formula; symmetry; case; functional; remark; result
Fm-3m TiN(100) on P-421m BaTe3(100); -; -; r²SCAN+rVV10; this method failed a lab check: work of separation; separation work 0.770 J/m^2
Cu3TaTe4(110)/Ca2PI(10-14) interface; -; -; r²SCAN+rVV10 with HSE06 band edges; -; "valence band offset Ev(Cu3TaTe4) − Ev(Ca2PI) 0.424 eV; conduction band offset Ec(Cu3TaTe4) − Ec(Ca2PI) -0.268 eV"
Zr5Si3(0001)/AgScSe2(0001); -; -; r²SCAN+rVV10 with HSE06 band edges; this method failed a lab check: a barrier's change between two metals on one substrate; "barrier height ΦBn 0.335 eV; barrier height ΦBp 1.02 eV"
MgO(100)/FeAs2(101) interface; -; -; r²SCAN+rVV10 with HSE06 band edges; -; "valence band offset Ev(MgO) − Ev(FeAs2) -2.30 eV; conduction band offset Ec(MgO) − Ec(FeAs2) 3.07 eV"
Na4OI2(001)/hexagonal MoS2(0001); -; -; r²SCAN+rVV10; -; "separation work 0.222 J/m^2; shortest distance across the interface 3.57 Å; interface dipole potential -0.196 eV"
Cd0.5Zn0.5Se/Hg0.375Zn0.1875Cd0.3125Mg0.125Se interface, strained to InP (001); -; -; HSE06 + SOC; -; "conduction band offset Ec(Hg0.375Zn0.1875Cd0.3125Mg0.125Se) − Ec(Zn0.5Cd0.5Se) -0.537 eV; valence band offset Ev(Zn0.5Cd0.5Se) − Ev(Hg0.375Zn0.1875Cd0.3125Mg0.125Se) -0.231 eV; calculated energy gap of Cd0.5Zn0.5Se 1.75 eV; calculated energy gap of Hg0.375Zn0.1875Cd0.3125Mg0.125Se 0.983 eV"
monolayer Sb2Te3 on TaSe2; -; -; r²SCAN+rVV10; -; "rigid work of separation 0.296 J/m^2; height of the monolayer above the substrate surface 3.39 Å; contact work function 5.62 eV; VL shift on addition of the two-dimensional layer -0.622 eV"
Fm-3m K2Te(110) on Pnma La2TiO5(100); -; -; r²SCAN+rVV10; -; "separation work 0.865 J/m^2; shortest distance across the interface 2.60 Å; interface dipole potential 0.0870 eV"
LiAlSi(110)/cubic CdSe(110); -; -; r²SCAN+rVV10; -; "separation work 1.45 J/m^2; shortest distance across the interface 2.51 Å; interface dipole potential -0.484 eV"
Sn(110)/ZrTe5(010), fit 2; -; -; r²SCAN+rVV10; -; "separation work 0.413 J/m^2; shortest distance across the interface 2.88 Å; ΔΦ (Sn relative to ZrTe5) -0.198 eV"
LuIr2(111)/ScRh3(111); -; -; r²SCAN+rVV10; -; "separation work 4.60 J/m^2; shortest distance across the interface 2.62 Å; ΔΦ (LuIr2 relative to ScRh3) 1.18 eV"
Ag2BaGeS4(100)/Si(111); -; -; r²SCAN+rVV10; -; shortest distance across the interface 2.21 Å
Ag2GeO3(010)/CaMgC2O6(10-11); -; -; r²SCAN+rVV10; -; "separation work 1.06 J/m^2; shortest distance across the interface 2.00 Å; interface dipole potential 0.528 eV"
Na(110)/TiSi2(010) (Fddd), fit 2; -; -; r²SCAN+rVV10; -; "separation work 1.18 J/m^2; shortest distance across the interface 2.92 Å; ΔΦ (Na relative to TiSi2) -1.47 eV"
CuTe(001)/Ga2AsP(100) [zincblende (110)]; -; -; r²SCAN+rVV10 with HSE06 band edges; this method failed a lab check: a barrier's change between two metals on one substrate; "barrier height ΦBn 1.35 eV; barrier height ΦBp 0.408 eV"
FeCu3S4; I-42m; (213)-oriented surface; r²SCAN; -; surface energy 0.62 J/m^2